Ru(acac)2(CO)2* → Ru(CH3C(O)CHC(CH2)O)(acac)(CO)2* + H* step on Ru(10-15) with 5.9 NH per 100 Å² preadsorbed, 1.69 nm² cell, acac: acetylacetonate
functional: rev-vdW-DF2
remark: this method missed its lab check on clean surfaces' barriers; the search may have missed a lower arrangement of the layer; it binds differently on the clean surface
energy of the transition state less that on the clean surface, both relative to the gas: 1.63 eV